Simulation summary

non-crystalline InGaZnO4, O atom (bonded to 2 In, 1 Ga and 1 Zn; 2.57 Å from the defect) at an O vacancy holding two H (charge +2; as one H on metal and a hydroxyl; the missing O was bonded to 3 In and 1 Zn; nearest metals Zn at 1.7 Å, In at 2.2 Å, In at 2.3 Å, In at 2.5 Å and Zn at 3.0 Å) / r2SCAN meta-GGA (remark: such values missed their lab check; a learned potential made the glass) / electric quadrupole coupling constant C_Q of the O-17 nucleus 3.81 MHz / ηQ 0.53